Simulation summary

Calculations on a surface Al atom (bonded to 4 O, and to O of the adsorbate; 0.7 Å below the adsorbate-free surface's top heavy atom) beside intact adsorbed acetic acid on hydroxylated α-Al2O3(1-102), with 4.1 terminal OH and 4.1 bridging OH per nm² (coverage 0.82 per nm²) with r2SCAN+rVV10 (remark: a bond of the surface opens) yield a shortest bond length Al-O of 1.82 Å, a longest bond length Al-O of 2.10 Å and a bond length Al-O (to the adsorbate) of 1.78 Å. With RPBE//rev-vdW-DF2, we obtain for the reaction Co(CH3N(CH2)CH2CH2N(CH3)CH3)* → Co* + CH3N(CH2)CH2CH2N(CH3)CH3* on Al/Co-terminated CoAl(110) precovered with 2.2 I per nm² (supercell area of 0.91 nm²) (remark: the barrier may be too high, as the path starts above the reactants' lowest state; only an estimate, as no saddle converged) an activation barrier from the adsorbed reactant of 1.46 eV and a reverse activation barrier from the separately adsorbed products of 0.73 eV. With DFT-HSE06, we obtain for a C interstitial neighboring an Al substitutional in diamond (carbon) (charge 0, spin 1/2, about C1 symmetry, nucleus: C with 4 C at 1.42 to 1.57 Å and 1 Al at 2.24 Å, 2.2 Å from the atom with the most spin) a principal ¹³C hyperfine value (smallest in size) of 51.5 MHz, a principal ¹³C hyperfine value (middle in size) of 52.5 MHz, a principal ¹³C hyperfine value (largest in size) of 66.1 MHz and a core-polarization part of the isotropic ¹³C hyperfine coupling of -3.12 MHz. With LAK on r2SCAN geometries, we obtain for a Zn atom (with a share of the trapped electrons; neighbours O at 1.92, 2.00 and 2.02 Å; nearest metal Zn at 2.41 Å; 1.82 Å from the defect) at an O vacancy with one H 3.7 Å away (charge -1; as H on metal; the missing O was bonded to 1 In and 2 Zn; the metals nearest to the vacant site are Zn at 1.7 Å, In at 1.8 Å, Zn at 1.8 Å, Zn at 3.0 Å and In at 3.4 Å) in amorphous In-Zn oxide (In:Zn = 2:1) (remark: such values missed their lab check; a learned potential made the glass; it may ionize in a larger cell; metals trap two of the electrons, and in HSE06 such forms are almost never as stable as charge +1) a quadrupole coupling C_Q of ⁶⁷Zn of -10.5 MHz and a field-gradient asymmetry η of 0.79. Calculations on an O atom (bonded to 1 In and 2 Zn at 1.85 to 2.06 Å) in a-In–Ga–Zn–O with cation ratio In:Ga:Zn = 2:1:3 (defect-free quenched configuration #6) with r2SCAN with semicore states (remark: such values missed their lab check; a learned potential made the glass) yield a quadrupole coupling C_Q of ¹⁷O of 5.09 MHz. Calculations on substitutional Ti on the Hf site neighboring substitutional F on the O site in hafnium zirconate (space group Pc) (polar orthorhombic phase, alternating Hf/Zr (001) layers, charge state +1, O site coordinated by 2 Hf (2.04–2.13 Å) and 1 Zr (2.17 Å)) with DFT-r2SCAN yield a Bader charge of O (one atom 1.9 Å from the defect's centre) of -1.30 e, a Bader charge of O (one atom 2.0 Å from the defect's centre) of -1.23 e, a Bader charge of O (one atom 2.1 Å from the defect's centre) of -1.27 e, a Bader charge of O (one atom 2.5 Å from the defect's centre) of -1.31 e, a Bader charge of Zr (one atom 2.8 Å from the defect's centre) of 2.67 e and a Bader charge of Hf (one atom 3.0 Å from the defect's centre) of 2.67 e. With BEEF-vdW + harmonic transition-state theory on rescaled rev-vdW-DF2 geometries and vibrations, we obtain for H out-diffusion at the Rh(100) surface (weakest-bound H, 15.5/nm² coverage (9 per cell), rest still adsorbed on the surface, transfer from the most stable site 0–2.15 Å deep up to the most stable surface site, no tunneling correction) (remark: not checked against measurements) a log10 of the rate constant in s⁻¹ (200 °C) of 9.9, a log10 of the rate constant in s⁻¹ (300 °C) of 10.4 and a log10 of the rate constant in s⁻¹ (400 °C) of 10.8. Calculations on an added O atom (bonded to 1 H at 0.96 Å and 1 Si at 1.64 Å with an angle of 125°; 0.2 Å into the amorphous SiO2 from the interface) at a Si dangling bond (backed by three Si) with added OH (charge 0; 0.1 Å into the Si from the interface) in a stack of crystalline Si(001) with a nitrided SiO2 overlayer with HSE06 ΔSCF (remark: atoms' shifts narrowly missed their lab check; one small model of the interface) yield a core-level O 1s binding-energy shift (relative to the mean line inside the amorphous SiO2 without the defect) of -1.09 eV. Calculations on an H atom (of a hydroxyl; nearest O at 0.994 and 1.66 Å; its O has Ga at 1.86 Å (which has 5 O), Ga at 1.93 Å (5 O)) at interstitial H (charge -1; as a hydroxyl; nearest metals Ga at 2.4 Å, Ga at 2.4 Å, Ga at 2.7 Å, Zn at 2.8 Å and Ga at 3.1 Å) in amorphous Ga-Zn oxide (Ga:Zn = 2:1) with HSE06 on r2SCAN geometries (remark: such values missed their lab check, which had only other elements; a learned potential made the glass; metals trap two of the electrons; includes a lasting rearrangement of the glass) yield a quadrupole coupling C_Q of ²H of 0.203 MHz and a field-gradient asymmetry η of 0.10. Calculations on an In atom (bonded to 3 O at 2.04 to 2.13 Å and 1 N at 2.31 Å; bonded to the added N; 5.9 Å into the amorphous InGa3Zn2O8 from the other interface) at an O vacancy with added N (charge +1; 6.7 Å into the amorphous InGa3Zn2O8 from the interface) in a stack of a-HfO2/a-InGa3Zn2O8 stack with r2SCAN ΔSCF on HSE06 geometries (remark: atoms' shifts narrowly missed their lab check; one small model of the interface; includes a wider rearrangement of the stack) yield a core-level In 3d binding-energy shift (relative to the mean line inside the amorphous InGa3Zn2O8 without the defect) of 0.28 eV. Calculations on H2O adsorbed on Ru/Si-terminated CsCl-type RuSi(110) precovered with 14.4 Si per nm² (supercell area of 0.97 nm²) with rev-vdW-DF2 (remark: this method missed its lab check on clean surfaces; it binds differently on the clean surface) yield a change in adsorption energy from the clean surface (positive if weaker) of 0.24 eV. Calculations on the fourth transition state in the aqueous cleavage of the Si-H bond of SiH2(NH2)-H (a cluster model of hydrogen-rich nitride or polysilazane) by OH⁻ (3 further explicit waters, etchant at 1 mol/L, associative path; at this point: Si-H breaks) with ωB97M-V/SMD//B3LYP-D4 yield a Si-H Wiberg bond order (bond to the leaving group) of 0.23, an intrinsic atomic orbital charge on the central Si of 1.25 e and an intrinsic atomic orbital charge on the leaving H of -0.47 e.